Compound; Space group; Case; Method; Remark; Result
Mg2Hg2Se3Te; P3m1; ε_biax = +2% in the (0001) plane, all other strains zero; AM05; -; "energy relative to the unstrained structure 6.940 meV atom⁻¹; average in-plane stress (tensile positive) 1.820 GPa"
BeZnS2; R3m; under biaxial strain of -1.6% in the (0001) plane; DFT-PBEsol; -; "energy relative to the unstrained structure 5.371 meV atom⁻¹; average in-plane stress (tensile positive) -2.987 GPa"
ZnAlAsSe; R3m; -1% biaxial strain in the (0001) plane; DFT-r2SCAN; -; "energy relative to the unstrained structure 2.294 meV atom⁻¹; average in-plane stress (tensile positive) -1.580 GPa"
CdGaAsS; R3m; +2% biaxial strain in the (0001) plane; DFT-r2SCAN; -; "energy relative to the unstrained structure 7.113 meV atom⁻¹; average in-plane stress (tensile positive) 2.450 GPa"
Cs2Al2P2S; C2/m; under biaxial strain of +2% in the (001) plane; PBEsol+D3(BJ); -; "energy relative to the unstrained structure 5.248 meV atom⁻¹; average in-plane stress (tensile positive) 1.591 GPa"
W2AlGaS8; Cm; +4.5% shear strain between [010] and [100]; PET-OMat-S (machine-learned potential); -; "energy relative to the unstrained structure 4.042 meV atom⁻¹; shearing stress (τ) 1.500 GPa"
rhombohedral barium titanate; R3m; +1.5% uniaxial deformation along [11-20]; DFT-PBEsol; -; "energy relative to the unstrained structure 1.328 meV atom⁻¹; stress along the uniaxial loading direction (positive for tension) 2.277 GPa"
ZnTe; P6422; +2.25% uniaxial strain along [0001]; DFT (LDA); -; "energy relative to the unstrained structure 2.853 meV atom⁻¹; stress along the uniaxial loading direction (positive for tension) 1.673 GPa"
Sn5SSe3Te; R3m; -1.5% uniaxial deformation along [0001]; HISS; -; "energy relative to the unstrained structure 17.12 meV atom⁻¹; stress along the uniaxial loading direction (positive for tension) 2.210 GPa"
Cu3Au-type Mn3Ge; -; +2.4% uniaxial deformation along [001]; LAK; doubtful; "energy relative to the unstrained structure 1.042 meV atom⁻¹; stress along the uniaxial loading direction (positive for tension) 1.210 GPa"
BaAg2Si2; I4/mmm; under biaxial strain of -1% in the (110) plane; PET-OMat-S (machine-learned potential); -; "energy relative to the unstrained structure 1.454 meV atom⁻¹; average in-plane stress (tensile positive) -1.088 GPa"
VCrNi8; P4/m; under biaxial strain of -1.2% in the (001) plane; SevenNet-0 (machine-learned potential); -; "energy relative to the unstrained structure 1.680 meV atom⁻¹; average in-plane stress (tensile positive) -2.167 GPa"
Si2CN4; Aea2; under biaxial strain of -0.5% in the (001) plane; r2SCAN+D4; -; "energy relative to the unstrained structure 0.780 meV atom⁻¹; average in-plane stress (tensile positive) -1.877 GPa"
GaAl2BN4; I-42m; ε_biax = -3% in the (001) plane, all other strains zero; vdW-DF2; -; "energy relative to the unstrained structure 27.97 meV atom⁻¹; average in-plane stress (tensile positive) -15.85 GPa"
GaAl2P2As; P3m1; under biaxial strain of +2.25% in the (0001) plane; DFT-r2SCAN; -; "energy relative to the unstrained structure 12.22 meV atom⁻¹; average in-plane stress (tensile positive) 4.024 GPa"
ordered Mg0.5Cd0.5S; P3m1; -2% uniaxial deformation along [1-100]; DFT-r2SCAN; -; "energy relative to the unstrained structure 1.631 meV atom⁻¹; stress along the uniaxial loading direction (positive for tension) -1.012 GPa"